First-principles data

- Sn4GeSiC2 (Pm): HSE06 (remark: doubtful: it includes the strain energy of another functional's geometry) excess enthalpy over a mechanical mixture of Pm Ge5SiC2 and Pm Sn5SiC2 -25.41 meV atom⁻¹